First-principles data

| crystal | space group | functional | atomic volume [Å³ per atom] |
|---|---|---|---|
| CaSc | P4/nmm | r2SCAN | 33 |
| MgCrPaO6 | C2 | r2SCAN | 12 |
| MgRhSi₃ | Imm2 | r2SCAN | 16 |
| Y₄IrPd₂ | R-3m | r2SCAN | 24 |
| CaSbF₅ | C2/c | r2SCAN | 18 |
| HfZrTiPd₄As₄ | Pm | r2SCAN | 18 |
| Ba₃Y₂WO₉ | Immm | r2SCAN | 16 |
| FePt₁₄Ga | Amm2 | r2SCAN | 15 |